## Zr(NMe2)4 adsorbed on amorphous SiO2 with 4.1 OH per nm², coverage 0.69 per nm², intact
rev-vdW-DF2//r²SCAN+rVV10 results
remark: the same calculation in r2SCAN+rVV10 missed its lab check; one small patch, and a learned potential made the glass; the surface is metastable, as it has a lower form; at best metastable, as a reacted form is lower in r2SCAN+rVV10
adsorption energy (negative if bound): -0.87 eV